* non-crystalline InGaZnO4 formed by cooling at 270 kelvin per picosecond, Ga atom (bonded to 4 O; 3.66 Å from the defect) at an O vacancy (charge 0; the missing O was bonded to 1 In, 1 Ga and 2 Zn; nearest metals In at 1.6 Å, Zn at 1.8 Å, Ga at 2.3 Å, Zn at 2.8 Å and Ga at 3.4 Å): HSE06 on r2SCAN geometries (remark: such values missed their lab check; a learned potential made the glass) ⁷¹Ga quadrupole coupling constant (C_Q) 7.9 MHz